At the EAM (force field) level, TiWCo₆ [P-6m2] shows a c11 of 149.2 GPa, a c12 of 274.3 GPa, a c13 of 112.0 GPa, a c33 of 303.9 GPa and a c44 of 41.34 GPa.
According to DFT (PBEsol), CaC2-type strontium dicarbide has a c11 of 89.59 GPa, a c12 of 32.57 GPa, a c13 of 15.19 GPa, a c33 of 196.2 GPa and a c44 of -3.79 GPa.
At the DFT (PBEsol) level, CuRhO2 [R-3m] (on the lattice of CuAlO2) shows a c11 of 327.0 GPa, a c12 of 243.3 GPa, a c13 of 340.8 GPa, a c33 of 736.5 GPa and a c44 of -2.54 GPa.
According to DFT-LDA, NaAs₃ [R-3m] (remark: doubtful: the cell is unstable against strain in DFT) has a c11 of 12.62 GPa, a c12 of 29.89 GPa, a c13 of 19.44 GPa, a c33 of 39.22 GPa and a c44 of 1.43 GPa.